Al(CH3)3* on Al-terminated θ-CuAl2(001) with 6.8 I* per nm² already present, 1.46 nm² cell | optB88-vdW//rev-vdW-DF2 (remark: the same calculation in rev-vdW-DF2 missed its lab check on clean surfaces; the surface itself rearranges; it binds differently on the clean surface) | adsorption energy relative to that on the clean surface (positive = destabilized): 0.41 eV
TaI2 adsorbate on the aluminum-terminated (110) face of Al3Ta already covered by 17.2 additional aluminum atoms per square nanometer, 1.4 nm² cell | rev-vdW-DF2 (remark: this method missed its lab check on clean surfaces; the surface itself rearranges; an adsorbed state may be short-lived) | formation energy referenced to solid Ta and gas-phase HI and H2: -2.11 eV | adsorption energy relative to that on the clean surface (positive = destabilized): 0.41 eV
amorphous In-Ga-Zn oxide (In:Ga:Zn = 3:1:2), O atom (bonded to 2 In, 1 Ga and 1 Zn; to 1 In, 1 Ga and 1 Zn without the defect; 3.81 Å from the defect) at interstitial H (charge +1; as a hydroxyl; nearest metals Ga at 2.3 Å, In at 2.7 Å, In at 2.7 Å, In at 2.9 Å and In at 2.9 Å) | r2SCAN (remark: not checked against measurements; a learned potential made the glass; includes a lasting rearrangement of the glass; without the cell's charged background, about 0.2 eV higher per unit of positive charge; with the core hole its sign may differ) | O 1s binding energy shift in the initial-state approximation, relative to the O mean in the pristine film: 0.17 eV | initial-state chemical shift of the O 1s XPS binding energy from the same atom's defect-free value: 0.46 eV
alpha-quartz SiO2, complex formed by an interstitial Li atom and Mg on the Si site, net spin 1 μB at charge +2 and 2 μB at charge +1, in a metastable form at charge +1 | r2SCAN (remark: it has rearranged away from the named sites; the same atoms are lower as another defect; a lower electronic state was found; one vibration describes it poorly; one charge would lose its carrier to a band; from an extrapolated curve; such values missed their lab check) | Huang–Rhys factor for lattice relaxation after the charge-state change +1 → +2, evaluated in charge state +2: 61
aqueous conversion of [La(C2HO4)(H2O)7]²⁺ (capped square antiprismatic, singlet, ligand bound by 2 carboxyl O, protonated at carboxyl O) to [La(C2HO4)(H2O)6]²⁺ (dodecahedral, singlet, ligand bound by 2 carboxyl O, protonated at carboxyl O), balanced by liquid water; ligand, in any protonation state: oxalate | PBE0-D3(BJ)/SMD//B3LYP-D4 with no outer waters (remark: not checked against measurements) | standard Gibbs energy change (ΔG°, 25 °C): -5.4 kJ mol⁻¹
vacant O site near the boundary between non-crystalline La2O3 and non-crystalline SiO2, 6.1 Å into the amorphous La2O3 from interface 1, at a site bonded to 4 La | HSE06 (remark: one site in one model; a nearby site is lower; a lower state of another sort isn't counted; includes a wider rearrangement of the stack; not converged with the cell's size; a lower structure may be missing; this method missed its lab check) | trap energy E_T − E_V for the +2/+1 transition, with respect to the a-La2O3 valence band: 3.27 eV | thermodynamic transition level (+2/+1), energy below the conduction band minimum of amorphous La2O3: 1.46 eV | trap energy E_T − E_V for the +2/+1 transition, with respect to the a-SiO2 valence band: 5.43 eV | thermodynamic transition level (+2/+1), energy below the conduction band minimum of amorphous SiO2: 2.04 eV
4H-SiC(0001), with one OH on each top Si atom, ordered monolayer of the aminosilane C14H16F17NSi (O-H* + R-SiMe2(NMe2) → O-SiMe2R* + HNMe2, R = 1H,1H,2H,2H-perfluorodecyl), 2.04 molecules per nm², 1 per cell | BEEF-vdW on rev-vdW-DF2 geometries (remark: this kind of calculation missed its lab check; on the hexagonally stacked one of this polytype's two terraces; such changes were mostly too negative; the uncoated slab has two close forms, which differ in work function; the reference surface relaxed to a lower form) | coating-induced work function change Δφ from the vacuum level shift under flat-band conditions: 0.25 eV
non-crystalline Ga2O3, O atom (bonded to 3 Ga; 2.81 Å from the defect) at interstitial H (charge -1; as H on metal; nearest metals Ga at 1.6 Å, Ga at 2.0 Å, Ga at 2.7 Å, Ga at 2.9 Å and Ga at 2.9 Å) | LAK on r2SCAN geometries (remark: such values missed their lab check; a learned potential made the glass; usually not the lowest form at this charge) | electric quadrupole coupling constant C_Q of the O-17 nucleus: 6.00 MHz
adsorbed CH3NH2 on Al/Ru-terminated RuAl(110) | RPBE//rev-vdW-DF2 (remark: the same calculation in rev-vdW-DF2 missed its lab check) | adsorption energy E_ads (negative = bound): -0.63 eV | formation energy relative to CH4(g), NH3(g) and H2(g): 0.53 eV
reaction Ni(dmap)2* → Ni(CH3N(CH3)CH2C(CH3)O)(dmap)* + H* on Al-terminated Ni2Al3(10-11), dmap: 1-dimethylamino-2-propoxide | rev-vdW-DF2 (remark: this method missed its lab check) | E_a from the adsorbed reactant: 1.42 eV | E_TS − E(gas-phase reactant): -3.97 eV
hexagonal La2O3 (space group P-3m1), Hf on La's site next to interstitial H, charge +2, C1 symmetry | PBEsol at r2SCAN's lattice | d(H–O) at the defect: 1.012 Å | H···A distance (A = nearest acceptor faced by the defect H, here O): 1.619 Å
gas-phase oxidative addition NbCp(CO)3 + SiH2Cl2 → NbH(SiHCl2)Cp(CO)3 | ωB97X-D3(BJ) | Si···H separation in the product after cleavage of this bond: 2.60 Å | MBO(Si···H) for the cleaved bond in the product: 0.02 | interatomic distance R(Nb-Si) of the newly created bond in the product: 2.58 Å | Mayer bond order (MBO) of the newly formed Nb–Si bond in the product: 0.90 | interatomic distance R(Nb-H) of the newly created bond in the product: 1.79 Å | Mayer bond order (MBO) of the newly formed Nb–H bond in the product: 0.77
Ru(0001) slab with H adatoms in threefold fcc sites at full monolayer coverage, C atom (in C8H21HfO4; bonded to 3 H and C; C-C 1.51 Å) of reacted Hf(OEt)4 (turned into C8H21HfO4 (with H from the slab, on Ru)), coverage 0.63 per nm² | RPBE ΔSCF on r2SCAN+rVV10 geometries (remark: its lab check passed, but had no case like this; other products may be lower; the hole is probably overscreened in this small cell) | C 1s core-level binding energy (CLBE, Fermi-level reference, aligned to one measured peak): 285.48 eV
H interstitial in amorphous In-W-Zn-O (In:W:Zn = 3:1:2), 155-atom sample no. 5, Fermi level at the conduction band minimum, against ½H2 | HSE06 (relaxed in HSE06) (remark: a learned potential made the glass; not checked against measurements; includes a lasting rearrangement of the glass) | minimum formation energy across sites in the -1 charge state (O–H configuration with two electrons trapped nearby): -1.49 eV
amorphous indium gallium zinc oxide with an atomic ratio of In:Ga:Zn = 1:3:6, Ga atom (bonded to 4 O at 1.83 to 1.87 Å) (the higher in coupling of 2 such), defect-free, quenched sample 7 | LAK on r2SCAN geometries (remark: such values missed their lab check; a learned potential made the glass) | quadrupole interaction constant C_Q of the ⁷¹Ga nucleus: 10.7 MHz
pristine Ir(111), Mo atom (in Cl2MoO; bonded to O and 2 Cl, and to 2 Ir of the surface) of the adsorbed product of the step MoO2Cl2 → MoOCl2* + O*, coverage 0.98 per nm² | PBEsol ΔSCF on r2SCAN+rVV10 geometries (remark: not checked against measurements; the product may have lower forms; less sure for a transition metal in a compound) | Mo 3d5/2 CLS (reference: Mo bonded to 2 O and 2 Cl in MoO2Cl2 gas, adsorbate-free surface WF added): -4.31 eV
solid Hf(hmds)2(NMe2)Cl, molecular crystal, space group P21/c, 8 formula units per primitive cell, hypothetical packing copied from the Zr analogue | rev-vdW-DF2 | crystal density: 1.513 g/cc | length of the unique-axis lattice vector: 28.991 Å
ZrSiO4 (space group I41/amd), La on Zr's site next to Y on Zr's site, charge 0, spin 1, about C1 symmetry, nucleus: O with 1 Si at 1.65 Å and 2 Zr at 2.12 to 2.89 Å, with the most spin | r2SCAN on HSE06 geometries (remark: the defect's images may have set the spin's place; in a test radical the isotropic part was over 25% off the all-electron value) | isotropic part of the ¹⁷O hyperfine tensor: -38.7 MHz | uniaxial hyperfine constant b of the oxygen-17 nucleus (A∥ = a + 2b): -41.5 MHz
gaseous Sn(OEt), name: ethoxotin | binary-encounter-Bethe (BEB) theory on G0W0 levels//ωB97X-D3(BJ) (remark: this method missed its lab check) | peak value of the total electron ionisation cross-section Q_ion: 12.4 Å²
the reaction SiHF2* → SiHF* + F* on Si-terminated HfSi(210) (axes b < c < a) | harmonic transition-state theory on rev-vdW-DF2 (remark: this method missed its lab check on barriers) | log10 k_fwd (s⁻¹) at 200 °C: 10.3 | log10 k_fwd (s⁻¹) at 300 °C: 10.7 | log10 k_fwd (s⁻¹) at 400 °C: 11.0 | 300 °C reverse rate constant per site at unit coverages, log10(k/s⁻¹): 8.5
Si3Ge (P-4m2) with Be on 2.08% of the Si sites (7.5×10²⁰ cm⁻³), ordered alloy, periodic array of neutral dopants, site beside 2 Si and 2 Ge, at the undoped r2SCAN lattice, site symmetry mm2, no spin-orbit coupling | r2SCAN (remark: the same calculation in HSE06 missed its lab check; another form is close in energy, and other methods may prefer it) | optical effective mass of the valence-band holes: 0.390 mₑ | intraband plasma frequency: 2.31 eV
amorphous Ga-Zn-O with Ga:Zn = 5:1, Ga atom (bonded to 4 O; to 5 O without the defect; 2.42 Å from the defect) at an O vacancy (charge +2; the missing O was bonded to 3 Ga and 1 Zn; nearest metals Zn at 2.3 Å, Ga at 2.4 Å, Ga at 2.5 Å, Ga at 2.6 Å and Ga at 3.2 Å) | LAK on r2SCAN geometries (remark: such values missed their lab check; a learned potential made the glass; includes a lasting rearrangement of the glass) | quadrupole interaction constant C_Q of the ⁷¹Ga nucleus: 25.1 MHz
unpassivated (10-10) face of wurtzite ZnO, ordered monolayer of the thiol C11H22S (R-SH → RS* + H*, R = undec-10-enyl, H* on a surface anion) | optB88-vdW on rev-vdW-DF2 geometries (remark: not checked against measurements; a small difference, which magnifies errors) | differential reaction energy per molecule from 2.98 to 3.98 molecules/nm² (negative = favorable): -2.9 eV | differential reaction energy per molecule from 3.98 to 4.47 molecules/nm² (negative = favorable): -2.2 eV
Mo (space group Im-3m), Al-B pair (Al on Mo's site and interstitial B), 108-site supercell | r2SCAN | pair separation r(Al–B) for the most stable structure identified: 4.77 Å
gas-phase formation of V(SiCl3)Cl3 and SiCl4 from VCl4 and Si2Cl6 by silylation | CCSD(T)//ωB97X-D3(BJ) (remark: not checked against measurements) | ΔH_rxn at 298 K: 11.7 kJ mol⁻¹
pyridine adsorbed on GaN(10-10), with one NH2 on each top Ga and one H on each top N, coverage 1.01 per nm², intact | RPBE-D3//r2SCAN+rVV10 (remark: not checked against measurements) | adsorption energy (negative if bound): -0.50 eV
wurtzite AlN (space group P63mc), C on Al's site, net spin 1 μB at charge -2 and 0 μB at charge -3, in a metastable form at charge -3 | DD-r2SCAN (remark: it has rearranged away from the named sites; one charge is never the lowest (negative U); such values missed their lab check) | vertical optical transition energy for electron ionization at q = -3: 2.28 eV | vertical emission energy for radiative capture of a hole by the defect in charge state -3: 4.37 eV
fluorinated monoclinic HfO2(-111) surface (18.3 F/nm²), surface F atom (bonded to Hf, and to Al of the adsorbate; 0.1 Å above the adsorbate-free surface's top heavy atom) beside intact adsorbed AlEt3, coverage 0.76 per nm² | r2SCAN+rVV10 (remark: the surface is metastable, as it has a lower form; partly dissociated, with a bond stretched by over 18%; a bond of the surface opens) | F–Hf bond length: 2.09 Å | length of the F-Al bond to the adsorbed species: 1.83 Å
Sn on Ga's site near the interface of amorphous Al2O3 on β-Ga2O3(-201), 0.5 Å into the β-Ga2O3 from interface 1 | HSE06 (remark: one site in one model; one charge is only metastable; this method missed its lab check) | charge transition level (CTL) +1/0 with the β-Ga2O3 VBM set to zero: 4.58 eV | charge transition level (CTL) +1/-1 with the β-Ga2O3 VBM set to zero: 4.48 eV | charge transition level (CTL) 0/-1 with the β-Ga2O3 VBM set to zero: 4.38 eV
2H-MoSe2 (space group P63/mmc), Gd on Mo's site | r2SCAN+rVV10 with HSE06 band edges (remark: this method missed its lab check) | highest stable defect charge state: 0.00 e
reaction Ti(N(CH3)2)2Cl2* → Ti(N(CH3)2)2Cl* + Cl* on Si-terminated C54-TiSi2(111) precovered with 3.7 N(CH3)2 per nm², 1.36 nm² cell | rev-vdW-DF2 (remark: this method missed its lab check on clean surfaces' barriers; the saddle has no imaginary mode on a rigid slab; the surface itself rearranges; the layer rearranges into a higher form than its reference, and a lower one may exist; it binds differently on the clean surface) | coverage-induced shift of the transition-state energy from its clean-surface value, both relative to the gas phase: 2.28 eV
transition state for the gas-phase protolysis reaction BI2CH3 + HI → BI3 + CH4, singlet path | ωB97X-D3(BJ) | unsigned imaginary frequency ν_i: 885 cm^-1 | boron–hydrogen interatomic distance for the additional bond joining the reactants: 1.40 Å | MBO(B–H) for the additional bond between reactants 1 and 2: 0.26 | overall charge on the first reactant's atoms by Hirshfeld (stockholder) partitioning: -0.09 e